Simulation summary

Crystal & Case & Method & Remark & Result \\
\hline
B in place of Si at the interface of CoSi(001) on Si(001) & 1.35×10¹⁴ per cm² & r2SCAN & an idealized interface; this method failed its lab check & change in electron barrier height upon doping 0.15 eV \\
Ga (010) coating on MoB (112) & - & r2SCAN+rVV10 & - & ideal work of separation (W_sep) 2.59 J/m²; adhesion work (no more than twice the surface energy of the metal) 2.59 J/m²; equilibrium contact angle 16 degrees; interfacial spacing d 1.75 Å \\
Ca4Sb2O (001) covered by SnO2 (110) & - & r2SCAN+rVV10 with HSE06 band edges & - & valence-band edge of SnO2 above that of Ca4Sb2O -3.50 eV; conduction-band edge of SnO2 above that of Ca4Sb2O -2.01 eV \\
interface between largely disordered CdTi and a-HfO2, with 7 interfacial O atoms per nm² & - & r2SCAN & a learned potential made the glass & vacuum work function of the electrode cleaved from the insulator 4.234 eV \\